First-principles data

HSE06 on r2SCAN geometries predicts that an In atom (bonded to 6 O; 3.98 Å from the defect) at interstitial H (charge -1; as a hydroxyl; nearest metals Zn at 2.4 Å, Ga at 2.6 Å, In at 2.6 Å, In at 2.7 Å and Ga at 2.9 Å) in InGaZnO4 (amorphous, low density, 5.24 g/cm³) (remark: such values missed their lab check, which had only other elements; a learned potential made the glass; metals trap two of the electrons, and in HSE06 such forms are almost never as stable as charge +1) has a ¹¹⁵In quadrupolar coupling constant C_Q of -289 MHz.
r2SCAN+rVV10//rev-vdW-DF2 predicts that an adlayer of CuCp on Cu(111) (0.9 nm² cell) (remark: not checked against measurements; lies above a mixture of thinner and denser layers in rev-vdW-DF2) has an average formation energy per adsorbate at a coverage of 2.2 nm⁻², relative to bulk Cu and gas-phase CH4 and H2 of 6.30 eV.